We ran ωB97X-D3(BJ) on gaseous C4H2 (name: butadiyne) and found that its d(C-H) is 1.066 Å, its shortest C–C bond distance is 1.200 Å and its max. bond length d(C-C) is 1.383 Å. We ran PBE0-D3(BJ)//ωB97X-D3(BJ) on the gas-phase ion-pair formation e⁻ + Ir(EtCp)(C2H4) → Ir(EtCp)⁻ + C2H4⁺ + e⁻ (remark: not checked against measurements) and found that its thermochemical threshold at 0 K is 12.24 eV. We ran scalar-relativistic r2SCAN on an isolated pair of neutral Sn and Pt atoms (lowest electronic state found, positive if the Pt end is positive) and found that its dipole moment at a separation of 1.5 Å is -0.85 D, its dipole moment at a separation of 1.6 Å is -0.68 D, its dipole moment at a separation of 1.8 Å is -0.74 D, its dipole moment at a separation of 2 Å is -1.11 D and its dipole moment at a separation of 2.2 Å is -1.64 D. When H₂ on clean Mo(110) (coverage 0.89 per nm², intact) is calculated with rev-vdW-DF2 (remark: the same calculation in r2SCAN+rVV10 missed its lab check; at best metastable, as a reacted form is lower in r2SCAN+rVV10), the adsorption energy E_ads (negative = exothermic) is -0.40 eV. When an O vacancy in amorphous In-Ga-Zn oxide (In:Ga:Zn = 1:4:1) (mean over samples) is calculated with DD-PBE0 + transition-state theory with r2SCAN prefactors (remark: a learned potential made the glass; not checked against measurements), the Arrhenius E_a of defect diffusivity D, charge +2, 100–400 °C is 1.55 eV. When interstitial vanadium diffusion in diamond (C) (path: the lowest for long-range travel, charge 0) is calculated with r²SCAN (remark: a rival form or path lies close; this method missed its lab check), the volume of migration, defined as +∂E_m/∂p is 0.5 Å^3, the rate of change of the diffusion barrier with equibiaxial tensile strain in the (001) plane is -26 meV/%, the minimum strain derivative of the migration barrier over orientations, uniaxial stress along [110] (tensile strain positive) is -238 meV/% and the upper limit over orientations of the slope of hopping barrier versus tensile strain, uniaxial loading along [110] is 212 meV/%. When the point defect P_C in 3C-SiC [F4̄3m] (charge +1, no free-carrier scattering, 1e20 defects/cm³, 300 K, relaxation-time approximation) is calculated with HSE06 (partly with r2SCAN force constants) + T-matrix and Boltzmann transport (remark: the same calculation in r2SCAN missed its lab check on dopants that give free carriers; the defect's scattering is probably a little low; may not be converged in the phonon mesh), the phonon frequency at 50% thermal conductivity accumulation is 3.8 THz and the phonon mean free path at 50% cumulative thermal conductivity is 990 nm. We ran B2GP-PLYP-D3(BJ)//ωB97X-D3(BJ) on Al–CF₃ bond cleavage in gas-phase Al(CF₃) (remark: not checked against measurements) and found that its bond dissociation energy D_0 is 3.00 eV. We ran PBEsol ΔSCF on r2SCAN+rVV10 geometries on a C atom (bonded to 3 H and C; C-C 1.50 Å; one of 3 alike) of intact adsorbed Si(OEt)4 on bare Ru(0001) (coverage 0.99 per nm²) (remark: its lab check passed, but had no case like this; the hole is probably overscreened in this small cell) and found that its C 1s core-level binding energy relative to E_F (calibrated against one experimental peak) is 285.17 eV. We ran LAK ΔSCF on r2SCAN geometries on an O atom (neighbours Zn at 1.96 Å (which has 4 O), Zn at 1.98 Å (4 O), Zn at 2.13 Å (4 O), In at 2.17 Å (5 O); 2.84 Å from the defect) at an O vacancy (charge 0; the missing O was bonded to 4 Zn; nearest metals Zn at 1.7 Å, Zn at 1.9 Å, Zn at 2.1 Å, Zn at 2.8 Å and Zn at 2.9 Å) in amorphous In-Zn oxide (In:Zn = 1:5) (remark: not checked against measurements; a learned potential made the glass; it may ionize in a larger cell) and found that its O 1s XPS binding energy shift vs. the mean over O atoms in the defect-free film is 0.15 eV. When a polar o-phase (Pca21) HfO₂ (001) film with 6 layers of metal ions and vacuum on both sides (polar axis c, with 2 × (F⁻ added on the positive face and O replaced by F on the negative face) per 26 Å² cell, faces named by its polarization as cut) is calculated with one-shot HSE06 on r2SCAN+rVV10 orbitals and geometries (remark: not checked against measurements; the film left that phase as it relaxed, and what it became depends on the search; the k-mesh can miss a band edge), the ionization energy at the positive polar face is 8.32 eV, the IP on the negative side of the polarization is 8.32 eV, the electron affinity (EA) on the face with positive polarisation charge is 2.55 eV, the E_vac − E_CBM at the negative polar face is 2.55 eV and the computed E_g (counting any surface states) is 5.77 eV. We ran a collision-limit estimate on ωB97M-V//PBE0-D3(BJ) on the gas-phase reaction LiCl → Li + Cl (remark: not checked against measurements) and found that its log10 k_∞ (s⁻¹), upper bound, 200 °C is -37.0, its log10 k_∞ (s⁻¹), upper bound, 300 °C is -27.9 and its log10 k_∞ (s⁻¹), upper bound, 400 °C is -21.6. When Ca vacancy in Al4Ca [I4/mmm] is calculated with GGA-PBEsol (remark: the same calculation in r2SCAN missed its lab check on diffusion in compounds; a lower path may exist), the migration barrier in the basal plane is 2.79 eV and the Q⊥c (formation plus migration), stoichiometric crystal at 300 °C is 3.41 eV. When gaseous MoCl4(NH2) (name: amidotetrachloromolybdenum) is calculated with ωB97M-V//ωB97X-D3(BJ), the molybdenum 4d content of the orbital vacated by vertical electron removal is 62 %, the chlorine 3p content of the orbital vacated by vertical electron removal is 32 % and the √⟨r²⟩ of the orbital emptied upon vertical ionization is 1.7 Å. We ran r2SCAN ΔSCF on an O atom (of a hydroxyl; neighbours Zn at 1.98 Å (which has 4 O), Zn at 2.03 Å (4 O), In at 2.31 Å (4 O); H at 1.000 Å; 1.0 Å from the defect) at interstitial H (charge -1; as a hydroxyl; nearest metals Zn at 2.5 Å, Ga at 2.6 Å, Zn at 2.6 Å, Ga at 2.8 Å and In at 2.8 Å) in InGaZnO₄ (amorphous, quench rate = 270 K/ps) (remark: a learned potential made the glass; it may ionize in a larger cell; metals trap two of the electrons, and in HSE06 such forms are almost never as stable as charge +1; without the cell's charged background, about 0.2 eV higher per unit of positive charge) and found that its O 1s XPS binding energy shift vs. the mean over O atoms in the defect-free film is 0.79 eV. When the gas-phase reaction SiMe3(OEt) → SiMe3 + OEt is calculated with ωB97M-V//PBE0-D3(BJ) (remark: not checked against measurements), the bond dissociation energy at 298 K (as an enthalpy) is 492.9 kJ/mol, the reaction free energy at 298 K and 1 bar is 438 kJ/mol, the reaction free energy at 500 K and 1 bar is 398 kJ/mol and the reaction free energy at 700 K and 1 bar is 359 kJ/mol. When a Ga dangling bond (backed by three N) near the interface of SiO2 on the polar faces of Al0.25Ga0.75N (0.5 Å into the Al0.25Ga0.75N from interface 1, the metal face, (0001), of Al0.25Ga0.75N against SiO2) is calculated with HSE (remark: one site in one model), the total spin moment in charge state 0 is 1 μ_B, the shortest bond distance from the Ga atom, to a neighbouring N, charge state 0 is 2.014 Å, the partial charge of the gallium atom from intrinsic atomic orbitals, charge state 0 is 0.63 e and the maximum Hirshfeld spin moment on a single atom (Ga), charge state 0 is 0.51 μ_B. We ran HSE on interstitial Fe in zinc-blende SiGe [F-43m] (an ordered alloy, charge 0, spin 1, about Td symmetry, nucleus: Ge with 4 Si at 2.40 Å, 4.8 Å from the atom with the most spin, mean of 4 alike) (remark: the isotropic part lacks core polarization) and found that its a_iso(⁷³Ge) is 4.44 MHz and its ⁷³Ge axial hyperfine parameter b (defined by A∥ = a + 2b) is -0.12 MHz. We ran r2SCAN+rVV10 on an O atom (in MoO2; bonded to Mo, and to Cu of the surface) of the adsorbed product of the step MoO2Cl* → MoO2* + Cl* (earlier: MoO2Cl2 dissociates at its bond to Cl) on pristine Cu(111) (coverage 1.14 per nm²) (remark: the product may have lower forms) and found that its length of the O–Mo bond is 1.77 Å, its bond length between adsorbate O and surface Cu is 2.03 Å and its height z (z = 0 at the top heavy atom of the adsorbate-free surface) is 2.1 Å. When H⁺ release in aqueous medium ([Si(C₂H₃O₂)(OH)₃] + H₂O ⇄ [Si(C₂H₃O₂)(OH)₄]⁻ + H⁺) (ligand, in any protonation state: acetate) is calculated with PBE0-D3(BJ)/SMD//B3LYP-D4 with 12 explicit outer waters (remark: the same calculation in ωB97M-V/SMD missed its lab check; the method's mean absolute error on like measurements is 2.2 log units), the acidity constant pK_a at 25 °C is 8.4. When Zr(NEtMe)4 adsorbed on Si(100)-(2×1), with one OH and one H on each dimer, and every OH on the same side of the row (coverage 0.42 per nm², intact) is calculated with r2SCAN+rVV10 (remark: at best metastable, as a reacted form is lower in r2SCAN+rVV10), the sum of the net atomic Bader charges over the adsorbate is 0.14 e and the ΔE_vac on adsorption is -0.21 eV. When gaseous Mo(MeCp)2 (name: bis(methylcyclopentadienyl)molybdenum) is calculated with ωB97M-V//ωB97X-D3(BJ), the vertical ionization energy is 5.81 eV and the adiabatic IE is 5.71 eV. When the polar dissociation of an isolated SnH₃(SiH₃) molecule to SnH₃⁻ and SiH₃⁺ by electron impact is calculated with B2GP-PLYP-D3(BJ)//ωB97X-D3(BJ) (remark: not checked against measurements), the thermochemical threshold at 0 K is 9.05 eV. We ran r2SCAN-D4//ωB97X-D3(BJ) on the gas-phase dissociative ionization e⁻ + CH2FCH=CH2 → CH2FCHCH⁺ (rearranged) + H + 2 e⁻ (parent molecule: 3-fluoropropene) and found that its thermochemical threshold at 0 K is 12.49 eV. When the gas-phase oxidative addition Ru(CH3)Cp(CO) + SiH4 → RuH(SiH3)(CH3)Cp(CO) is calculated with ωB97M-V//ωB97X-D3(BJ) (remark: this method missed its lab check on transition metals' reaction enthalpies; the bond is only partly broken in the product), the enthalpy change from reactants to products at 298 K is -146.5 kJ/mol, the Δ_rG(100 °C, 1 bar) is -85.9 kJ/mol, the Δ_rG(200 °C, 1 bar) is -69.7 kJ/mol, the Δ_rG(300 °C, 1 bar) is -53.7 kJ/mol and the Δ_rG(400 °C, 1 bar) is -37.9 kJ/mol. We ran PBEsol ΔSCF on r2SCAN+rVV10 geometries on an F atom (in FXe; bonded to Xe) of reacted XeF2 (split into CH3FXe (with CH3 from the slab, with no bond to the surface) and F (on Si)) on α-cristobalite SiO₂(101) with a surface Si–CH₃ density of 4.9 nm⁻² (coverage 0.61 per nm²) (remark: its lab check passed, but had no case like this; other products may be lower) and found that its binding energy E_b of the fluorine 1s level with respect to the vacuum level of the surface without adsorbates (calibrated to one measured line) is 687.34 eV. When the gas-phase DI channel e⁻ + InF₂I → 2e⁻ + InFI⁺ + F is calculated with PBE0-D3(BJ)//ωB97X-D3(BJ) (remark: not checked against measurements), the thermochemical threshold at 0 K is 12.30 eV. We ran ωB97M-V//PBE0-D3(BJ) on gaseous [MnI2]2 (remark: spin-contaminated; a ground state's spin is unsure) and found that its spin multiplicity of the ground state is 1. We ran ωB97M-V//ωB97X-D3(BJ) on the gas-phase ion-pair formation e⁻ + TaCl4(NHtBu) → TaCl4⁻ + NHtBu⁺ (rearranged) + e⁻ (remark: not checked against measurements; a ground state's spin is unsure) and found that its thermochemical threshold at 0 K is 6.37 eV. We ran GGA-PBEsol on Al at the coincidence interface of Mo(110) with β-Si3N4(0001) (one solute atom per 1.05 nm², matched at 15:2 surface cells, rotated by 19.5°, Si3N4 strained by 3.6% and 1.5%) (remark: not checked against measurements; an idealized interface, with no sites tried inside the Si3N4) and found that its segregation energy at the most stable site, relative to a substitutional site in bulk Mo (negative = favorable segregation) is -0.26 eV. When an N atom (bonded to 3 C, and to Al of the surface) of intact adsorbed NMe3 on bare NiAl(110) (coverage 1.08 per nm²) is calculated with RPBE ΔSCF on r2SCAN+rVV10 geometries (remark: not checked against measurements; the hole is probably overscreened in this small cell), the core-level N 1s binding-energy shift (relative to N bonded to 3 C in gaseous NMe3, after adding the adsorbate-free surface's work function) is 0.36 eV. When the gas-phase dissociation Zr(SH)4⁺ → Zr(SH)3 + SH⁺ is calculated with ωB97M-V//ωB97X-D3(BJ) (remark: not checked against measurements), the ΔE_diss(0 K) is 5.04 eV.